Computed values

a 2-atom Cu cluster on Si(100)-(2×1):F with one F on each dimer atom (lowest form found, including any reaction with the surface) was studied in r²SCAN+rVV10 (remark: an atom lies within the surface; it reacts with the surface, and a lower structure may well be missing), where its shortest Cu-Cu distance within the cluster equals 2.35 Å, its shortest distance to a surface Si atom equals 2.24 Å, its net Bader charge on the cluster equals 0.04 e, its net Hirshfeld spin moment on the cluster equals 0.0 μB and its adhesion energy against the free cluster frozen in this shape (positive if bound) equals 3.31 eV.

the dissociation of adsorbed Mo(N(CH$_{3}$)$_{2}$)4 into adsorbed Mo(N(CH$_{3}$)$_{2}$)3 and N(CH$_{3}$)$_{2}$ on Si-terminated Mo$_{3}$Si(110) was studied in rev-vdW-DF2 (remark: this method missed its lab check; an adsorbed state has a lower form, perhaps behind a barrier; no saddle was found on the path), where its energy of the proposed path's top above the adsorbed reactant equals 0.24 eV.

Within r²SCAN+rVV10, the polar Pca2₁ phase of ZrO$_{2}$ with 3.12 cat.% Ba and compensating vacancies on 1.56% of O sites ((001) film at -3% biaxial strain, one quasi-random Zr31BaO63 cell) is found to have a density of 6.273 g/cm³ and an effective polar phonon frequency of 323 cm-1.

Within r²SCAN on HSE06 geometries, N substituting for O paired with a Ga vacancy in monoclinic Ga$_{2}$O$_{3}$ (charge -1, spin 1/2, on the Ga site with 4 O at a mean 1.84 Å and the O site with 3 Ga at a mean 1.87 Å, about C1 symmetry, nucleus: N with 1 O at 1.34 Å and 2 Ga at 1.93 to 2.12 Å, part of the defect and with the most spin) (remark: this charge is never the stable one) is found to have a quadrupole coupling eQVzz/h of ¹⁴N of -4.58 MHz and a net spin on the atom (in its Voronoi cell) of 0.660 electrons.

the gas-phase ion-pair formation e⁻ + Y(EtCp) → Y⁺ + EtCp⁻ + e⁻ was studied in PBE0-D3(BJ)//ωB97X-D3(BJ) (remark: not checked against measurements; a ground state's spin is unsure), where its thermochemical threshold energy at 0 K equals 8.54 eV.

Within PBEsol on HSE06 geometries, Mg substituting for Hf paired with an O vacancy in baddeleyite-type HfO$_{2}$ (charge -1, spin 1/2, on the O site with 3 Hf at a mean 2.08 Å, about C1 symmetry, nucleus: O with 2 Hf at 1.99 to 2.01 Å and 1 Mg at 2.11 Å, 3.63 Å from the atom with the most spin) is found to have an isotropic ¹⁷O hyperfine coupling a of -12.7 MHz, an axial ¹⁷O hyperfine coupling b (A∥ = a + 2b) of -1.91 MHz, a quadrupole coupling eQVzz/h of ¹⁷O of 0.93 MHz and a net spin on the atom (in its Voronoi cell) of 0.031 electrons.

thermal ALD of Ni2Si on Ni-terminated δ-Ni2Si(100) (axes b < a < c) from Ni(CH2CHCH2)Cp, then Si2Cl6, then H2 (doses: 10 Pa for 2 s then 100 Pa for 10 s then 100 Pa for 10 s, with 5 s purges) was studied in a mean-field microkinetic model on optB88-vdW//rev-vdW-DF2 (worse than guessing on published processes) (remark: this model missed its lab check; growth from the precursor alone may be false; the precursor already loosens a ligand as it lands; the model has no sink for the precursor's carbon, so any that stays limits growth; self-limited growth; the amount may depend on the film's assumed reach), where its net Ni growth per cycle (200 °C) equals 2.3 atoms/nm², its net Si growth per cycle (200 °C) equals 1.1 atoms/nm², its net Ni growth per cycle (300 °C) equals 3.1 atoms/nm², its net Si growth per cycle (300 °C) equals 1.5 atoms/nm², its net Ni growth per cycle (400 °C) equals 3.1 atoms/nm² and its net Si growth per cycle (400 °C) equals 1.5 atoms/nm².

Within r²SCAN, a Ga atom (bonded to 4 O; 3.85 Å from the defect) at an O vacancy (charge +2; the missing O was bonded to 2 In and 2 Zn; nearest metals In at 2.0 Å, Zn at 2.2 Å, Zn at 2.3 Å, Ga at 3.4 Å and Ga at 3.8 Å) in amorphous InGaZnO4 of low density (5.24 g/cm³) (remark: such values missed their lab check; a learned potential made the glass; includes a lasting rearrangement of the glass) is found to have a quadrupole coupling C_Q of ⁷¹Ga of 22.6 MHz and a field-gradient asymmetry η of 0.63.

Within ωB97M-V/SMD//B3LYP-D4 with no outer waters, [Au(H$_{2}$O)$_{4}$]³⁺(aq) + C$_{3}$H$_{3}$N$_{2}$⁻(aq) ⇌ [Au(C$_{3}$H$_{4}$N$_{2}$)(OH)(H$_{2}$O)$_{2}$]²⁺(aq) + H$_{2}$O (ligand, in any protonation state: imidazole) (remark: this method missed its lab check; the method's mean absolute error on like measurements is 8.1 log units) is found to have a log10 of the binding constant at 25 °C of 54.5 and a standard Gibbs energy of reaction at 25 °C of -311.4 kJ/mol.

the reaction Zn(C2H5)(hfac)* → Zn(hfac)* + C2H5* on Rh(111) (hfac: hexafluoroacetylacetonate) was studied in RPBE//rev-vdW-DF2, where its energy of the transition state relative to the gas-phase reactant equals 0.26 eV.

Within r²SCAN, an O atom (bonded to 1 In, 1 Ga and 1 Zn; 2.74 Å from the defect) at interstitial H (charge -1; as a hydroxyl; nearest metals Zn at 2.6 Å, In at 2.6 Å, In at 2.7 Å, Ga at 2.8 Å and Ga at 3.1 Å) in amorphous indium gallium zinc oxide with an atomic ratio of In:Ga:Zn = 4:2:3 (remark: not checked against measurements; a learned potential made the glass; it may ionize in a larger cell; metals trap two of the electrons, and in HSE06 such forms are almost never as stable as charge +1; without the cell's charged background, about 0.2 eV higher per unit of positive charge; with the core hole its sign may differ) is found to have an initial-state O 1s binding-energy shift (relative to its element's mean in the defect-free film) of 0.17 eV and an initial-state O 1s binding-energy shift (relative to the same atom without the defect) of 0.08 eV.

Within PBEsol on r²SCAN geometries, Al diffusion via vacancies in CNb (Fm-3m) (on C's site, paired with a vacancy of C) (remark: not checked against measurements; the ideal crystal is unstable in this method; activation energies built on it missed their lab check) is found to have a migration barrier (in all three dimensions) of 2.12 eV and a top of the highest hop in which the guest moves (above the lowest guest-vacancy pair) of 1.76 eV.

A Zn atom (neighbours O at 1.98, 2.02, 2.07, 2.09 and 2.26 Å; nearest metal Zn at 2.87 Å; 4.93 Å from the defect) at an O vacancy (charge +1; the missing O was bonded to 1 In and 2 Ga; nearest metals In at 1.4 Å, Ga at 1.8 Å, Ga at 3.2 Å, Ga at 3.3 Å and Ga at 3.4 Å) in amorphous indium gallium zinc oxide with an atomic ratio of In:Ga:Zn = 1:4:1 was studied in HSE06 on r²SCAN geometries (remark: a learned potential made the glass; this form is never the stable one in HSE06), where its net s spin on the atom (in its PAW sphere) equals 0.003 electrons, its net p spin on the atom (in its PAW sphere) equals 0.002 electrons and its net d spin on the atom (in its PAW sphere) equals 0.002 electrons.

An O atom (bonded to 1 Ga and 3 Zn; 3.61 Å from the defect) at interstitial H (charge -1; as a hydroxyl; nearest metals In at 2.4 Å, In at 2.5 Å, Ga at 2.6 Å, Zn at 2.7 Å and Zn at 2.8 Å) in amorphous In-Ga-Zn oxide (In:Ga:Zn = 3:1:2) was studied in LAK on r²SCAN geometries (remark: such values missed their lab check; a learned potential made the glass; metals trap two of the electrons, and in HSE06 such forms are almost never as stable as charge +1), where its quadrupole coupling C_Q of ¹⁷O equals -3.48 MHz.

F substituting for As in cubic AsIn (F-43m) (charge +2, F relaxed off the site) was studied in PBEsol (partly with r²SCAN force constants) + T-matrix (remark: not checked against measurements; the defect's scattering is probably a little low; a weak resonance can come from the cell's size; the host's gap nearly or wholly closes in this functional; rough, as a distortion around the defect is nearly unstable), where its resonant phonon-scattering frequency equals 2.2 THz.

An S atom (in C6H13S; bonded to C, and to 3 Ru of the surface) of reacted HexSH (split into C6H13S (on Ru) and H (on Ru)) on bare Ru(0001) (coverage 0.99 per nm²) was studied in PBEsol ΔSCF on r²SCAN+rVV10 geometries (remark: its lab check passed, but had no case like this; other products may be lower), where its core-level S 2p3/2 binding energy (from the Fermi level, calibrated to one measured line) equals 162.87 eV.

N2H4 adsorbed on bare NiSi(010), in the setting Pnma, whose b is the shortest axis (coverage 0.89 per nm², intact) was studied in RPBE (remark: not checked against measurements; the thin slab distorts; the surface is metastable, as it has a lower form; at best metastable, as a reacted form is lower in r2SCAN+rVV10), where its adsorption energy (negative if bound) equals -0.84 eV.

Within ωB97X-D3(BJ), the reactant complex of the gas-phase ligand exchange WO2Cl2 + AlH3 → WH(O)2Cl + AlH2Cl (singlet) is found to have an entropy at 298 K and 1 bar relative to the separated reactants of -147.1 J/(mol K), a W-Al distance (additional bond between the two reactants) of 2.82 Å, a W-Al Mayer bond order (additional bond between the two reactants) of 0.23, a O-Al distance (additional bond between the two reactants) of 1.81 Å, a O-Al Mayer bond order (additional bond between the two reactants) of 0.75 and a total Hirshfeld charge on the first reactant's atoms of -0.09 e.

An O atom (bonded to 3 Ga at 1.85 to 1.93 Å) in amorphous Ga-Zn oxide (Ga:Zn = 5:1) (defect-free, quenched sample 1) was studied in r²SCAN with semicore states (remark: such values missed their lab check; a learned potential made the glass), where its quadrupole coupling C_Q of ¹⁷O equals 5.54 MHz.

Within optB88-vdW//rev-vdW-DF2, the bond scission of adsorbed Al(CH$_{3}$)I that gives Al(CH$_{3}$)* and I* on molybdenum (111) (remark: this method puts whole depositions too far uphill) is found to have a reaction energy (each species adsorbed separately) of -0.55 eV.

As on O's site in alpha-quartz SiO2 (P3221) (net spin 0 μB at charge +1 and 1 μB at charge 0) was studied in HSE06 (remark: the spin is unsure; a lower state was found), where its mass-weighted displacement ΔQ between the charge states (+1/0) equals 3.89 amu^½ Å and its largest displacement of an atom between the charge states (+1/0) equals 0.31 Å.

the gas-phase reaction Ni(vtms)(CO)3 → Ni(CO)3 + SiMe3(vinyl) (vtms: vinyltrimethylsilane) was studied in a collision-limit estimate on PBE0-D3(BJ) (remark: not checked against measurements; at the collision or kT/h limit), where its log10 of an upper bound on the high-pressure rate constant in s⁻¹ (400 °C) equals 13.1.

Within DD-r²SCAN, Al substituting for C in 4H-CSi (P6$_{3}$mc) (in its lowest form at each charge) (remark: the same atoms are lower as another defect; the spin is unsure; not checked against measurements) is found to have a transition level above valence band (+1/0) of 1.59 eV, a pressure coefficient of the transition level's height above the valence band (+1/0) of 9 meV/GPa and a pressure coefficient of the transition level's depth below the conduction band (+1/0) of -6 meV/GPa.

Within r²SCAN ΔSCF on r²SCAN+rVV10 geometries, a C atom (bonded to O and Mo, and to O of the surface) of intact adsorbed Mo(CO)6 on bare monoclinic ZrO2(-111) (coverage 0.75 per nm²) (remark: its lab check passed, but had no case like this) is found to have a core-level C 1s binding energy (from the vacuum level of the adsorbate-free surface, calibrated to one measured line) of 291.98 eV.